Simulation summary

Formula; Symmetry; Method; Volume [Å³ per atom]
Cu2GaAlS4; I-42m; DFT-r2SCAN; 18
distrontium silicate; Fddd; DFT-r2SCAN; 15